Simulation summary

The etch step *AlCl2 + Cl2(g) → *AlCl2-Cl + Cl (on 1 Al and 1 N), where Cl is shared with Al (Cl2 splitting its Cl-Cl bond; once the site has reacted with 2 Cl2) on adsorbate-free AlN(10-10) (A = 0.93 nm² per surface cell) was studied in rev-vdW-DF2//r2SCAN+rVV10 (remark: not checked against measurements; a barrierless path may exist; a higher saddle may lie on the way; a lower path may exist; other bonds change too; the product is barely a minimum; the product isn't quite the equation's; the saddle covers only a later part of the step; the saddle covers only part of the step), where its reverse barrier equals 0.00 eV.
The ligand transfer F* + BCl3 → Cl* + BFCl2, which hands Cl to a top Al atom (originally bonded to 6 F; already with 2 Cl in place of as many F) on sixfold-coordinated site on the α-AlF3 (01-12) surface (A = 1.92 nm² per surface cell) was studied in RPBE//r2SCAN+rVV10 (remark: r2SCAN+rVV10 missed its lab check on barriers; a higher saddle may lie on the way; the barrier may be largely the molecule's release from another site), where its reverse barrier (from the adsorbed products) equals 0.50 eV.
The etch step (*Ge)GeH3 + *Ge-H → *Ge + *Ge + GeH4(g) (GeH4 leaving, with a neighbour's H; once the site has reacted with 2 H2) on Si0.5Ge0.5(100)-(2×1), with one H on each dimer atom (1.22 nm² cell) was studied in HSE06-D3(BJ)//r2SCAN+rVV10 (remark: r2SCAN+rVV10 missed its lab check on barriers; may include the relief of strain in an etched pit; one random arrangement of the alloy), where its reverse barrier (from the adsorbed products) equals 0.50 eV.
nitrogen vacancy (V_N) in the vicinity of the Al2O3/Al0.25Ga0.75N(0001) interface (0.9 Å into the Al0.25Ga0.75N from interface 2, the N face, (000-1), of Al0.25Ga0.75N against Al2O3, total charge +2, reaction: H in the N vacancy → the vacancy + H on a nearby anion) was studied in HISS (remark: one path at one site in one model; the products have a lower arrangement; not checked against measurements), where its reverse barrier equals 0.43 eV and its reaction energy (final less initial state) equals 1.70 eV.
Within r²SCAN, a dangling bond on an As atom bonded to two Ga and one As, near the interface of Al2O3 deposited on the As-terminated GaAs(001) surface (1.6 Å into the GaAs from interface 2, the lower As-terminated (001) face of GaAs against Al2O3, total charge 0, reaction: As• + NH3 → As-NH2 + H) (remark: one path at one site in one model; the released atom ends up bonded, not free; an end point may not be fully relaxed; the bonds that change differ from those named; more than one step, with one saddle converged; not checked against measurements) is found to have a reverse barrier of 1.00 eV.
The reaction O-MoCl4* + H2O2 → O-MoCl3(OOH)* + HCl (co-reactant's ligand exchange; following O-H* + MoCl5 → O-MoCl4* + HCl; the grafted Mo is bonded to one O of the surface) on α-cristobalite SiO2(101) with 4.9 Q3 silanols (single Si-OH) per nm² (lateral cell area of 1.63 nm²) was studied in RPBE//r2SCAN+rVV10 (remark: r2SCAN+rVV10 missed its lab check on barriers; a lower path may exist; other bonds change too; the saddle may be that of another motion), where its reverse barrier (from the adsorbed products) equals 0.16 eV and its overall barrier (largest rise from any state to a later one, desorption included) equals 0.72 eV.
an O vacancy in the near-interface region of Al-doped HfO2/SiO2 on Si(001) (0.8 Å into the amorphous SiO2 from interface 2, the first interface of SiO2 with HfO2, total charge 0, reaction: Si-Si + a free H atom → Si• + H-Si, or a bridge of H) was studied in r²SCAN (remark: one path at one site in one model; may include a change elsewhere in the stack; not checked against measurements), where its reverse barrier equals 0.95 eV.
The etch step CCl4(g) → CCl3 (near the surface, with no covalent bond to it) + Cl (on 1 Sn), where the CCl3 is held as a cation (CCl4 breaking its C-Cl bond) on bare (110)-oriented rutile SnO2 surface (1.29 nm² slab model) was studied in rev-vdW-DF2//r2SCAN+rVV10 (remark: not checked against measurements; sensitive to the slab's thickness; the product is barely a minimum), where its reverse barrier equals -0.02 eV.
Within rev-vdW-DF2//r2SCAN+rVV10, the reaction Cl* + H* → HCl(g) (recombinative desorption) at two neighbouring top atoms (C-Cl and C-H) on 4H-polytype SiC(000-1) otherwise covered by H (lateral cell area of 0.98 nm²) (remark: r2SCAN+rVV10 missed its lab check on barriers; its electronic state is in doubt; the saddle may be that of another motion) is found to have a reverse barrier (largest rise from a minimum to a saddle) of 0.05 eV.
Within HSE06-D3(BJ)//r2SCAN+rVV10, the etch step (*Si)2SiBr2 + Br2(g) → (*Si)SiBr3 + *SiBr (Br2 breaking the Si-Si back bond; once the site has reacted with 1 Br2) on Si(100)-(2×1) surface with every surface dimer terminated by one Br per atom (A = 1.18 nm² per surface cell) (remark: r2SCAN+rVV10 missed its lab check on barriers; a higher saddle may lie on the way; a ligand bridges two atoms, which the equation doesn't show; a lower path may exist; includes the strain of a crowded layer; one ligand starts as a bridge to another atom; other bonds change too; the saddle covers only a later part of the step; the saddle covers only part of the step) is found to have a reverse barrier of 2.38 eV.
The reaction SiH4(g) + NH2* → NH(SiH3)* + H2(g) (exchange with a surface group; the two bonds swap partners) at a surface Ga atom on GaN(0001) surface with spectator H adatoms away from the reaction site (75% H coverage of the top-layer atoms, H bonded to a neighbouring Ga, lateral cell area 1.05 nm²) was studied in HSE06-D3(BJ)//r2SCAN+rVV10 (remark: not checked against measurements; a higher saddle may lie on the way; the saddle covers only a later part of the step; the saddle covers only part of the step; the surface rearranged as it relaxed), where its reverse barrier (from the adsorbed products) equals 0.39 eV.
The etch step COF2(g) → COF (on 1 As) + F (on 1 In) (COF2 breaking its C-F bond) on adsorbate-free InAs(110) (A = 1.57 nm² per surface cell) was studied in r2SCAN+rVV10 (remark: not checked against measurements; a higher saddle may lie on the way; the path starts from an adduct; the saddle covers only a later part of the step; the saddle covers only part of the step), where its reverse barrier equals 1.10 eV.